Computed values

formula & space group & system & functional & remark & result \\
\hline
Mn3Sn & P63/mmc & - & DFT (PBEsol) & - & formation energy 0.10 eV/atom \\
Sn$_{3}$SeTe$_{2}$ & P-3m1, no. 164 & - & MACE-MPA-0 (machine-learned potential) & - & formation energy -0.35 eV/atom \\
Fe$_{3}$CoNi$_{4}$B$_{4}$ & Amm2, no. 38 & - & DFT (PBEsol) & - & density of states within about 0.4 eV of the Fermi level 0.890 states/eV per atom; spin polarisation near the Fermi level -21.64 %; largest spin moment on one atom 1.705 μB; energy of mixing from FeNiB and CoNiB in the Fmmm structure 3.786 meV/atom \\
PdNiGe & P4/nmm, no. 129 & nickel-site cobalt (Co$_{\mathrm{Ni}}$), 12.5% Co doping & optB88-vdW & - & density of states within about 0.4 eV of the Fermi level 0.234 states/eV per atom \\
HfSn$_{2}$S$_{5}$Se & P3m1, no. 156 & selenium-site tellurium (Te$_{\mathrm{Se}}$), 1/4 substitution & HSE06@PBE & - & computed widest gap near the Fermi level 0.908 eV; computed gap between filled and empty levels 0.908 eV \\
(0001) 4H-Ge surface & P6$_{3}$/mmc, no. 194 & 20.0 Å film with H-terminated surfaces & DFT (PBEsol) & - & ionization energy 4.16 eV \\
ordered Sc$_{0.25}$Al$_{0.75}$N & Pm, no. 6 & nitrogen-site silicon (Si$_{\mathrm{N}}$) (site 2 of 4), 25% Si doping & DFT (PBEsol) & - & computed gap between filled and empty levels 0.000 eV \\
FePt2Ni4 & R-3m & (11-20) surface, 4.0 Å film & DFT (PBE) & - & mean distance to the nearest neighbour 2.429 Å; distance between the film's outermost nuclei 2.738 Å; shortest distance between two atoms 2.243 Å \\
Sb2Te3 & R-3m & sheet, 2 layers & SevenNet-0+D3(BJ) (machine-learned potential) & - & cleavage energy 0.43 J/m2 \\
Ru$_{2}$RhCo$_{2}$ & R3m, no. 160 & - & DFT (PBEsol) & - & lattice constant a 2.607 Å; lattice constant c 31.28 Å; density 11.44 g/cm³; mean distance to the nearest neighbour 2.540 Å; shortest distance between two atoms 2.525 Å \\
La$_{2}$Y$_{2}$Sc$_{3}$AlO$_{12}$ & P-4, no. 81 & - & PBE+rVV10L & doubtful: it includes the strain energy of another functional's geometry & energy of mixing from LaYAl2O6 and LaYSc2O6 in the I-42m structure 9.697 meV/atom \\
TaSn$_{3}$Se$_{8}$ & - & 2D form & r2SCAN+rVV10 & - & density of states within about 0.4 eV of the Fermi level 0.250 states/eV per atom \\